DFT results

We ran r2SCAN on a Ga dangling bond (backed by three N) with added Cl near the interface of SiO2 on the polar faces of GaN (0.6 Å into the GaN from interface 1, the Ga face, (0001), of GaN against SiO2) (remark: one site in one model; one charge is only metastable; a lower structure may be missing; the passivant doesn't stay bonded at the defect; the defect moves or rebonds away from this site; its depth differs with its charge; the same calculation in HSE06 missed its lab check) and found that its trap energy ET − EV for the -1/-2 transition, with respect to the GaN valence band is 3.48 eV.
When C at the N site near the GaN(0001) interface with Al2O3 on top (Ga-face GaN(0001)/Al2O3, interface no. 1, 1.5 Å on the GaN side) is calculated with HISS (remark: one site in one model; a metastable level in HSE06; the same calculation in HSE06 missed its lab check), the trap energy ET − EV for the +1/0 transition, with respect to the GaN valence band is 0.79 eV and the trap energy ET − EV for the 0/-1 transition, with respect to the GaN valence band is 1.10 eV.
We ran r2SCAN on interstitial H near the Al2SiO5/GaN(0001) interface (z = 2.8 Å into the a-Al2SiO5 from interface 2, GaN N face (000-1) against amorphous Al2SiO5, coordination 1 O (q = +1) and 1 Al (q = -1)) (remark: one site in one model; its depth differs with its charge; the same calculation in HSE06 missed its lab check) and found that its trap energy ET − EV for the +1/-1 transition, with respect to the GaN valence band is 2.13 eV.
When a Ga vacancy with added 2 H near the interface of pseudomorphic Al0.25Ga0.75N on GaN(0001) (4.2 Å into the Al0.25Ga0.75N from interface 1, the Ga face, (0001), of GaN against Al0.25Ga0.75N) is calculated with TASK (remark: one site in one model; a broken-symmetry spin state; the same calculation in HSE06 missed its lab check), the trap energy ET − EV for the +1/0 transition, with respect to the GaN valence band is 0.06 eV.
When an N-vacancy–2H complex near the interface of a Si3N4 overlayer on the polar GaN faces (1.5 Å into amorphous Si3N4 from interface 1 (Ga face, (0001), of GaN)) is calculated with HISS (remark: one site in one model; a metastable level in HSE06; the glass itself may hold the carrier; the passivant doesn't stay bonded at the defect; the defect moves or rebonds away from this site; the same calculation in HSE06 missed its lab check), the trap energy ET − EV for the +2/+1 transition, with respect to the GaN valence band is 0.63 eV.